r²SCAN+U run on Ba2CoB2O6 (C2/m) finished: vibrational Helmholtz free energy at 50 K = 82 meV atom⁻¹, vibrational Helmholtz free energy at 100 K = 80 meV atom⁻¹, vibrational Helmholtz free energy at 200 K = 69 meV atom⁻¹, vibrational Helmholtz free energy at 298 K = 51 meV atom⁻¹, vibrational Helmholtz free energy at 600 K = -37 meV atom⁻¹, vibrational Helmholtz free energy at 1000 K = -207 meV atom⁻¹
DFT (r2SCAN) run on Ge5TeSe4 (C2/m) (remark: has imaginary modes) finished: most negative vibrational frequency of the lattice = -119 cm-1
DFT (r2SCAN) run on AgNd3SiS7 (P6_3) finished: longitudinal e_max = 0.56 C m⁻², highest longitudinal piezoelectric charge constant d = 8.5 pC/N, maximum shear piezoelectric response d_shear = 12.1 pC/N, magnitude of the hydrostatic piezoelectric coefficient dh = 1.4 pC/N, maximum g33 over all directions = 59.9 mV m/N, highest electromechanical coupling constant K² (thickness mode) = 1.9 %
hybrid DFT (HSE06) run on W2CuLi2O8 (P-1) finished: ε∞ = 4.16, index of refraction = 2.04, birefringence = 0.183, sub-gap reflectivity R = 0.117, high-frequency polarizability α∞ = 17.0 Å³ per formula unit